{"formula": "Ba₂InS₅Y", "sg": "Cmc2₁", "xc": "r2SCAN+rVV10", "elastic constant (C44) [GPa]": 24.7, "elastic constant (C55) [GPa]": 36.2, "elastic constant (C66) [GPa]": 30.7}